Calculated properties

At the PET-OMat-S (machine-learned potential) level, HfTi3MoSe10 (space group P3m1) (remark: doubtful: it includes the strain energy of another functional's geometry) shows a formation energy from the elements of -0.98 eV per atom.
At the r2SCAN meta-GGA level, Sc4La2P2S (space group Cm, #8) shows a formation energy from the elements of -1.19 eV per atom.